{"formula": "SrCaMgP2", "case": "(110) film, about 8 Å thick (on the ordered crystal's own axes), with Hg for the outermost Ca", "xc": "MGGAC", "electron affinity [eV]": 2.60}
{"formula": "Sr2ZnPAs", "sg": "Cmc21", "case": "(110) surface, 8.2 Å film", "xc": "r2SCAN+D3(BJ)-ATM", "electron affinity [eV]": 1.63}
{"formula": "monoclinic CdGePAs(010)", "sg": "Cc, monoclinic", "case": "8.2 Å thick film", "xc": "PBEsol+D3(BJ)", "electron affinity [eV]": 4.39}
{"formula": "HfMnO4", "sg": "P2/c", "case": "(010) surface, 15.4 Å film", "xc": "DFT-PBEsol", "remark": "not the ground state", "electron affinity [eV]": 6.16}